{"compound": "C5H5BrClN", "space_group": "Pca21", "system": "at 1 GPa", "method": "r2SCAN", "electron effective mass [electron masses]": 2.93}
{"compound": "trigonal As4BiIn8N3", "space_group": "P3m1, no. 156", "method": "PET-OMAD-S (machine-learned potential)", "bulk modulus [GPa]": 61}